Calculated properties

crystal, space group, system, functional, result
tetragonal MgNiO₂, I4₁/amd, -, r2SCAN+U, calculated least direct gap 4.05 eV
orthorhombic MgNi₂O₃, Immm, neutral vacancy on the Ni sublattice, r2SCAN+U, change of the net moment by a vacancy 0.00 μB